Computed values

[HISS] N on Si's site with added H near the interface of nitrided SiO2 on 4H-SiC(11-20), 2.3 Å into the 4H-SiC from interface 1 (remark: one site in one model; a metastable level in HSE06; the passivant doesn't stay bonded at the defect; includes a wider rearrangement of the stack; its depth differs with its charge; the same calculation in HSE06 missed its lab check): Et − Ev (+2/+1), 4H-SiC = 1.48 eV, Et − Ev (+1/0), 4H-SiC = 0.87 eV
[TASK] V_O near the Al2O3/4H-SiC(0001) interface, depth 0.8 Å from interface 1 into amorphous Al2O3, 4H-SiC Si face (0001) (remark: one site in one model; a metastable level in HSE06; includes a wider rearrangement of the stack; the same calculation in HSE06 missed its lab check): Et − Ev (+1/0), 4H-SiC = 0.73 eV, Et − Ev (-1/-2), 4H-SiC = 2.22 eV